1. rhombohedral iron(III) fluoride: r²SCAN ρ_calc 3.65 g/cm³, E_compound − E_competing phases -258 meV/atom, atomization energy per atom 4.45 eV per atom [expt.: density = 3.52 g/cm³ (D0_12), cohesive energy = 4.25 eV per atom (heats of formation)]
2. NaGaH2 (Cmcm): r²SCAN ρ_calc 2.74 g/cm³, atomization energy per atom 2.36 eV per atom
3. LuYF6 (P2_1/m): r²SCAN ρ_calc 6.69 g/cm³, E_compound − E_competing phases 1 meV/atom, atomization energy per atom 6.15 eV per atom
4. CaCoO2 (P-42_1m): r2SCAN+U ρ_calc 4.27 g/cm³, E_compound − E_competing phases 91 meV/atom